Calculated properties

AgPt (P4/mmm); LDA (remark: doubtful: it includes the strain energy of another functional's geometry); ΔH_mix from the Fm-3m end members Ag and Pt: 57.28 meV atom⁻¹